DFT results

substrate-free ZrO$_{2}$ film 8 cation layers thick, cut parallel to the (100) plane of the tetragonal P42/nmc crystal, indices for (a, b, c) = (3.6, 3.6, 5.2) Å, 5 H$_{2}$O(ads) per 37 Å² on each side; r2SCAN+rVV10 (remark: this method missed its lab check); E$_{surf}$ (mean of both faces, relative to the crystal and free H2O at 0 K) -0.79 J m-2
single Ru adatom on the Co_0.75Ga_0.25 top layer of Co(0001); RPBE (remark: the same calculation in r2SCAN+rVV10 missed its lab check on metal adatoms; the added element's arrangement is assumed); adatom adsorption energy, E$_{ads}$ = E(slab+atom) − E(slab) − E(atom) -4.039 eV
a-Al$_{2}$O$_{3}$ with an OH site density of 7.2 sites/nm², reaction [C4H12NSi]* + Mo(MeCp)(CO)2(NO) → [C4H12NSi]Mo(MeCp)(CO)(NO)* + CO (Mo(MeCp)(CO)2(NO) = dicarbonyl(methylcyclopentadienyl)(nitrosyl)molybdenum) at a full inhibitor layer of bis(dimethylamino)dimethylsilane (bound by SiMe2(NMe2)2 + H* → SiC4H12N* + C2H7N; 1.8 per nm²), 1.11 nm² slab cell, gas phase at 10 Pa; transition-state theory on r2SCAN+rVV10 (remark: not checked against measurements; an unconfirmed saddle; one patch of a glass that a learned potential made; the slab has a lower form; with estimated vibrations); activation energy for reaction out of the adsorbed state from the Arrhenius equation at 250 °C 1.96 eV; log10 of the prefactor of the reaction from the adsorbed state in s⁻¹ at 250 °C 11.3; log10[k(250 °C)/s⁻¹] for the adsorbed precursor state reacting -7.6; log10 of the reverse rate constant in s⁻¹ at 250 °C 5.8; base-10 logarithm of the reactive sticking coefficient, 250 °C -20.3
HF-induced splitting of Si(OSiH$_{3}$)$_{2}$(OH)-OH (SiO$_{2}$ model cluster) at its Si–O bond under aqueous conditions, associative attack at 1 molar etchant, with 3 more water molecules included explicitly; ωB97M-V/SMD//B3LYP-D4 (remark: this method missed its lab check); ΔG of the product complex vs. separated reactants (25 °C) 4.9 kJ mol⁻¹
Rh (rhodium) (Fm$\bar{3}$m, no. 225), (11 $\bar{1}$ 1) facet, non-reconstructed, misoriented from the (100) plane; r2SCAN+rVV10 on rescaled PBEsol geometries (remark: not checked against measurements); E$_{surf}$ 3.08 J m-2
CoAl (cobalt aluminide) (Pm$\bar{3}$m, no. 221), self-supporting film (orientation (110), thickness 3.99 nm), 20 monolayers, 300 K, transport along [1$\bar{1}$0]; RPBE on rescaled PBEsol geometries (remark: not checked against measurements); ballistic conductance divided by width (G$_{b}$/W) 18.8 G₀/nm; ballistic conductance per unit cross-sectional area 0.359 ×10¹⁵ S/m²; ratio of ballistic conductance per cross-sectional area to that of the bulk 0.857; σ/σ$_{bulk}$ in the constant relaxation time approximation with τ = τ$_{bulk}$ 0.710
bare anatase TiO2(101), ordered monolayer of the amine C6H7N (R-NH2 → RNH2*, R = phenyl), 3.45 molecules per nm², 2 per cell; r2SCAN+rVV10 on rev-vdW-DF2 geometries (remark: this kind of calculation missed its lab check; such changes were mostly too negative); vacuum level shift ΔE$_{vac}$ on coating, excluding band bending -1.78 eV
gaseous W(C12H10N3)2(NtBu)2 (C12H10N3 has SMILES c1ccc(N=N[N-]c2ccccc2)cc1), from the crystal with space group P-1, 2 formula units per primitive cell; rev-vdW-DF2; permanent dipole moment 0.74 D; ⟨W–N⟩ 2.071 Å
fluorinated (111) surface of cubic bixbyite In$_{2}$O$_{3}$, 3.4 F atoms/nm², reaction InCl2* + F* + HCl(g) → InCl3* + HF(g) at a top In atom (originally bonded to 3 O and 3 F), in-plane supercell area: 1.78 nm2; HSE06-D3(BJ)//r2SCAN+rVV10 (remark: not checked against measurements; a state may be metastable); reaction energy of the ligand's uptake -0.49 eV
otherwise clean (2×4)-reconstructed (001) surface of GaP with mixed dimers, reaction C2H5* → H* + C2H4(g) (β-hydride elimination; the group's β H atom goes to a surface P atom that is bonded to its site) at the two atoms of one dimer (Ga-C2H5 and bare P), 2.36 nm² simulation cell; transition-state theory on HSE06-D3(BJ)//r2SCAN+rVV10 (remark: not checked against measurements); lg(k/s⁻¹) at 400 °C 5.8; lg(k/s⁻¹) at 550 °C 7.1; lg(k/s⁻¹) at 700 °C 8.1
formation of CHNH* and an adsorbed hydrogen atom from CH$_{2}$NH* on silicon-terminated C49-type TiSi$_{2}$(021) (Miller indices for a < c < b); r2SCAN+rVV10//rev-vdW-DF2 (remark: the same calculation in rev-vdW-DF2 missed its lab check); energy of the activated complex relative to the reactant in the gas phase -1.26 eV
the aqueous cleavage of the Si-N bond of Si(NHSiH3)2F-NHSiH3 (a cluster model of silicon nitride) by water (helped by H2SO4), 3 further explicit waters, etchant at 1 mol/L, its parts already together, associative path; ωB97M-V/C-PCM//B3LYP-D4 (remark: this method missed its lab check); reactant-complex free energy at 25 °C, referenced to the free reactants 32.9 kJ mol⁻¹; Gibbs free energy of the first intermediate (adduct) relative to the separated reactants at 25 °C 7.6 kJ mol⁻¹; Gibbs free energy of the second transition state (H transfer) relative to the separated reactants at 25 °C 19.0 kJ mol⁻¹; Gibbs energy ΔG of the 2nd intermediate (addition complex) relative to the infinitely separated reactants at 25 °C 4.4 kJ mol⁻¹; ΔG(isolated reactants → TS3) at 25 °C with the Si-O bond forming in TS3 33.0 kJ mol⁻¹; Gibbs free energy of the third intermediate (adduct) relative to the separated reactants at 25 °C -0.9 kJ mol⁻¹
SiC (polytype 4H, P63mc) with 7.6×10²⁰ cm⁻³ of P impurities at 1.56% occupancy of the Si sublattice, periodic neutral impurity centers of 3m symmetry, pseudo-cubic site with a first shell of 4 C, pristine r2SCAN lattice vectors, non-SOC calculation; HSE06 on r2SCAN geometries (remark: not checked against measurements; another form is close in energy, and other methods may prefer it); n/N$_{D}$ 1
RuAl (ruthenium aluminide) (Pm$\bar{3}$m, no. 221), (5 $\bar{1}$ 1) facet, unreconstructed, vicinal to Al-ended (100), lowest-energy edge termination in PBEsol at midway chemical potentials, whose least coordinated atom is Al with 6 neighbours, stoichiometric; DFT (PBEsol) (remark: not checked against measurements); E$_{vac}$ − E$_{F}$ 3.81 eV
a 5-atom Pt cluster on bare GaN(10-10), lowest form found, unreacted with the surface; rev-vdW-DF2 (remark: the same calculation in r2SCAN+rVV10 missed its lab check; a larger cell may hold a lower, longer shape; the program warned about an electronic state); binding energy per atom relative to free atoms (positive = bound) 4.80 eV
amorphous In-Ga-O with In:Ga = 3:1, O atom (neighbours In at 2.04 Å (which has 6 O), In at 2.09 Å (5 O), In at 2.13 Å (6 O); 3.0 Å from the defect) at an O vacancy (charge +1; the missing O was bonded to 1 In and 2 Ga; nearest metals Ga at 1.7 Å, Ga at 2.2 Å, In at 2.2 Å, In at 3.2 Å and Ga at 3.2 Å); LAK on r2SCAN geometries (remark: a learned potential made the glass; this form is never the stable one in HSE06); site-projected s spin magnetisation (PAW sphere) 0.004 electrons; p-projected spin density integrated over the atomic PAW sphere 0.049 electrons